DFT results

Crystal	Case	Theory	Remark	¹⁷O quadrupolar coupling constant C_Q [MHz]	EFG asymmetry parameter η
amorphous multicomponent oxide with In, Ga and Zn cations in a mole ratio of 3:1:1	O atom (neighbours Zn at 2.02 Å (which has 4 O), In at 2.06 Å (4 O), In at 2.22 Å (6 O), Zn at 2.22 Å (5 O); 2.63 Å from the defect) at an O vacancy holding two H (charge 0; as two H on metals; the missing O was bonded to 1 In and 3 Zn; nearest metals Zn at 1.9 Å, Zn at 2.1 Å, In at 2.1 Å, Zn at 2.8 Å and Zn at 3.3 Å)	DFT-r2SCAN	such values missed their lab check; a learned potential made the glass	5.19	0.31